Simulation summary

Calculations on a (11-20)-oriented Co4PdNi surface in P3m1 (5.1 Å thick layer) with hybrid DFT (HSE06) (remark: doubtful: the run may have ended in a false, metastable or unconverged electronic or spin state) yield a N(E) within ~0.2 eV of E_F of 0.194 states/eV per atom, a degree of spin polarisation around E_F of 64.35 % and a highest spin moment of any atom of 2.257 μ_B. With DFT (LDA), we obtain for W2Co3Ni3 in R32 a N(E) within ~0.4 eV of E_F of 0.889 states/eV per atom.